Simulation summary

According to OFR2, V substituting for Si in TaSi2 (P3212) (1 in 18) has a density of states within about 0.4 eV of the Fermi energy of 0.344 states/eV per atom.

At the r²SCAN+rVV10 level, the (10-10) surface of LiTl2TiCl6 (R-3) (6.0 Å film) shows an E_vac − E_CBM of 4.1 eV.